First-principles data

## Na2TaBiO6 (R3)
LDA results
computed direct band gap: 1.772 eV

## orthorhombic PbHgS2 (No. 26)
evGW@r2SCAN results
computed direct band gap: 2.249 eV